Q: What does r2SCAN meta-GGA give for Sc₂ZrPt₂ (space group P4/mbm, no. 127)?
A: The Sc 3d PDOS per atom integrated over occupied states is 1.7, the occupied Sc 3d band center relative to the Fermi level is -2.49 eV, the Zr 4d PDOS per atom integrated over occupied states is 3.1, the occupied Zr 4d band center relative to the Fermi level is -2.06 eV, the Pt 5d PDOS per atom integrated over occupied states is 9.0 and the occupied Pt 5d band center relative to the Fermi level is -3.96 eV.

Q: What does r2SCAN meta-GGA give for Ca2InGa6 (space group P-3m1)?
A: The optical absorption per unit volume of a small spherical particle in water between 400 and 700 nm is 11 μm²/μm³ and the optical absorption per unit volume of a small spherical particle in water between 700 and 1350 nm is 3.1 μm²/μm³.

Task: estimate the r2SCAN+U result for ThNp₂F₁₁ (space group Ibam, no. 72).
Answer: EFG tensor eigenvalue Vzz for Th 32.7 ×10²¹ V/m², EFG asymmetry parameter η at the Th site 0.19, magnitude of the Th quadrupole coupling constant 2457 MHz and highest nuclear quadrupole resonance frequency of thorium 732 MHz

Task: estimate the r2SCAN+rVV10 result for RbGaS₂ (space group C2/c, no. 15).
Answer: Rb 4p PDOS per atom integrated over occupied states 6.0, occupied Rb 4p band centre relative to the VBM -9.97 eV, Ga 4s PDOS per atom integrated over occupied states 0.9, occupied Ga 4s band centre relative to the VBM -7.05 eV, Ga 4p PDOS per atom integrated over occupied states 1.7 and S 3p PDOS per atom integrated over occupied states 4.8